DFT results

Mg2Hf3N4 in R-3m / r2SCAN meta-GGA / modulus of elasticity in shear: 82 GPa / tensile modulus: 211 GPa
Y$_3$Cu$_3$O$_8$ in No. 4 / r2SCAN+U / modulus of elasticity in shear: 57 GPa / tensile modulus: 149 GPa
K$_6$O$_2$Se in No. 162 / r2SCAN+rVV10 / modulus of elasticity in shear: 7 GPa / tensile modulus: 17 GPa
Sc$_6$ZrTe$_9$ in No. 162 / r2SCAN meta-GGA / modulus of elasticity in shear: 32 GPa / tensile modulus: 79 GPa
Ni$_2$Al$_2$O$_7$ in No. 12 / r2SCAN meta-GGA / modulus of elasticity in shear: 56 GPa / tensile modulus: 140 GPa
Y3Pd8Sb4 in Fm-3m / r2SCAN meta-GGA / modulus of elasticity in shear: 32 GPa / tensile modulus: 89 GPa
Na$_2$ZnPbSn$_4$ in No. 9 / r2SCAN meta-GGA / modulus of elasticity in shear: 19 GPa / tensile modulus: 48 GPa
Hf3Zr3Cu2Au in I4mm / r2SCAN meta-GGA / modulus of elasticity in shear: 54 GPa / tensile modulus: 142 GPa
BiSnSbO$_6$ in No. 149 / r2SCAN meta-GGA / modulus of elasticity in shear: 66 GPa / tensile modulus: 172 GPa
HgV2O6 in Pbcn / r2SCAN+U / modulus of elasticity in shear: 36 GPa / tensile modulus: 99 GPa
GaAl$_4$N$_5$ in No. 156 / r2SCAN meta-GGA / modulus of elasticity in shear: 128 GPa / tensile modulus: 318 GPa
Ta$_2$IrB$_2$ in No. 127 / r2SCAN meta-GGA / modulus of elasticity in shear: 172 GPa / tensile modulus: 435 GPa